Within the RPA on formation and cohesion (on r²SCAN's orbitals), C3GaTa4 [P6_3/mmc] is found to have an ACFDT-RPA formation energy of -0.70 eV atom⁻¹ and a RPA cohesive energy of 7.74 eV atom⁻¹.